Compound  Space group  System  Method  Remark  Result
Al  Fm-3m, no. 225  substitutional lithium impurity (Li_Al)  RPBE  the same calculation in PBEsol missed its lab check  isotropic principal value of the elastic dipole (positive if it expands the crystal) -0.4 eV
isolated slab with 5 metal-atom layers built from bulk P21/c Hf0.5Zr0.5O2 in the (-111) orientation  -  alternating planes of hafnium and zirconium, uptake of 5 H2O per 44 Å² cell on each face  r2SCAN+rVV10  not checked against measurements; some molecules are loosely bound and turn easily; sensitive to the arrangement of H  magnitude of the difference between its faces' vacuum levels 0.08 eV; change in ionisation energy from the bare film (from the bulk band edge, mean of both faces) -1.32 eV